compound & symmetry & case & theory & remark & result \\
\hline
RuAl & Pm-3m & atomic nitrogen adsorbed on the (110) surface, unreconstructed, with the step along [1-11], on the vicinal (5 4 -1) surface with terraces 10.9 Å wide, one N per 10.3 Å of step, with N at the step, bonded to 1 Ru of the terrace and 1 Ru of the step's foot & PBEsol & - & vertical distance above the unrelaxed step edge -1.03 Å; lateral distance from the unrelaxed step edge (positive towards the lower terrace) 2.94 Å; minimum N-Ru distance 1.82 Å \\
the reactant complex of the gas-phase oxidative addition Rh(Me-amd)(CO)2 + SiH2Cl2 → RhH(Me-amd)(SiHCl2)(CO)2 & - & singlet; Me-amd: N,N'-dimethylacetamidinate & ωB97X-D3(BJ) & - & entropy relative to the separated reactants at 298 K and 1 bar -168.0 J/(mol K); Hirshfeld group charge Q of the atoms originating from the first reactant 0.13 e \\
wurtzite ZnO & P63mc & Rh on Zn's site, charge +2, spin 1/2, about Cs symmetry, nucleus: Zn with 4 O at 1.94 to 2.00 Å, 3.4 Å from the atom with the most spin, mean of 2 alike & PBEsol on HSE06 geometries & - & ⁶⁷Zn quadrupolar coupling constant C_Q 18.0 MHz; net spin within the atom's Voronoi cell 0.015 electrons \\
amorphous indium gallium zinc oxide with an atomic ratio of In:Ga:Zn = 4:2:3 & - & O atom (neighbours Ga at 1.85 Å (which has 4 O), In at 2.14 Å (6 O), In at 2.26 Å (6 O); 2.76 Å from the defect) at an O vacancy with one H 2.8 Å away (charge 0; as H on metal; the missing O was bonded to 2 In and 1 Ga; the metals nearest to the vacant site are Ga at 1.8 Å, Ga at 2.3 Å, In at 2.4 Å, Zn at 2.5 Å and In at 2.9 Å) & r²SCAN & not checked against measurements; a learned potential made the glass; it may ionize in a larger cell; this form is never the stable one in HSE06 & ¹⁷O isotropic hfcc -39.1 MHz; principal ¹⁷O hyperfine coupling constant of smallest magnitude -32.3 MHz; principal ¹⁷O HFCC (middle in magnitude) -32.8 MHz; ¹⁷O hyperfine coupling A_zz (largest-magnitude principal value) -52.1 MHz \\
Cl GB diffusion in fcc Ir (along the Σ3(111)[1-10] STGB) & - & - & r²SCAN & this method missed its lab check & energy change on segregation from the lowest-energy site in bulk Ir (negative if energetically favourable) -0.63 eV \\
α-Al2O3 & R-3c & C on O's site next to Si on Al's site, charge -3, atom: Al with 5 O at 1.77 to 2.22 Å and 1 C at 1.89 Å, 1.9 Å from the defect & r²SCAN ΔSCF & such values missed their lab check, which had only other elements & change in aluminum 2p binding energy from its perfect-crystal value -2.56 eV; initial-state component of the aluminum 2p XPS chemical shift, referenced to the defect-free host -2.31 eV; final-state relaxation contribution to the Al 2p BE shift from the perfect-lattice value -0.25 eV \\
strained SiO₂ cluster model Si(OH)₂O(SiH₂O)₂ (ring), Si-O bond of Si(OH)₂-O, aqueous cleavage by HF with HCl & - & 3 further explicit waters, etchant at 1 mol/L, its parts already together, an alternative to the lowest path found, associative path & PBE0-D3(BJ)/SMD//B3LYP-D4 & this method missed its lab check & Gibbs energy of activation at 25 °C taken as the largest increase from the reactants or any preceding minimum 65.0 kJ mol⁻¹ \\
lone Zr adatom on the bare (001) facet of tetragonal W₂N (isotypic with β-Mo₂N) & - & - & r²SCAN+rVV10 & this method missed its lab check on metal adatoms; the slab's magnetism may be an artefact; the surface is metastable, as it has a lower form & E_ad, free-atom reference (negative for exothermic adsorption) -6.043 eV \\